Calculated properties

SnZnMgO₄ (001) [Imma] by DFT-r2SCAN => surface energy 1.5 J/m^2
Ta₂LaSrO₃N₃ (010) [P1] by DFT-r2SCAN => surface energy 1.4 J/m^2
PdIrB (311) [Fdd2] by DFT-r2SCAN => surface energy 2.1 J/m^2
HgZr₃O (001) [Cmcm] by r2SCAN+rVV10 => surface energy 2.0 J/m^2
CdHgMg₂S₄ (102) [I-42m] by r2SCAN+rVV10 => surface energy 0.6 J/m^2
double perovskite FeSr₂SbO₆ (111) [P2₁/c] by r2SCAN+U => surface energy 1.4 J/m^2
Fe₁₃Mn₃ (102) [Amm2] by DFT-r2SCAN => surface energy 2.4 J/m^2
Nd5AsSe4 [Immm], (010) surface by DFT-r2SCAN => surface energy 0.6 J/m^2
CuBa₂O₂I (10-2) [P2₁/m] by DFT-r2SCAN (remark: may be polar) => surface energy 0.4 J/m^2
Cu2CdSiTe2S2 [C2], (100) surface by DFT-r2SCAN (remark: may be polar) => surface energy 0.8 J/m^2
Ni₂MgSb (221) [Fm-3m], no spin by r2SCAN+rVV10 (remark: perhaps lowered by a distortion) => surface energy 1.1 J/m^2
stannite Cu2CdSiTe4 [I-42m], (001) surface by DFT-r2SCAN (remark: may be polar) => surface energy 0.8 J/m^2